Calculated properties

Calculations on interstitial H in amorphous Ga-Zn-O with an Ga/Zn atomic ratio of 5/1 (sample #2, 174 atoms) with DD-PBE0 + transition-state theory with r2SCAN prefactors (remark: a learned potential made the glass; the activation energy is too high, to judge by measurements) yield an activation energy of the defect's diffusivity (charge +1, 100 to 400 °C) of 0.78 eV. Calculations on interstitial H in amorphous In-Sn-O with an In/Sn atomic ratio of 5/1 (sample #5, 155 atoms) with HISS + transition-state theory with r2SCAN prefactors (remark: a learned potential made the glass; the activation energy is too high, to judge by measurements on In-Ga-Zn oxides) yield an activation energy of the defect's diffusivity (charge +1, 100 to 400 °C) of 1.33 eV and a log10 of the diffusivity's Arrhenius prefactor in cm²/s (charge +1, 100 to 400 °C) of -1.3.